Calculated properties

| Formula | Space group | Theory | DOS within ~0.2 eV of EF [states/eV per atom] |
|---|---|---|---|
| Zn3Hg2S4Te | Imm2 | PBEsol | 0.037 |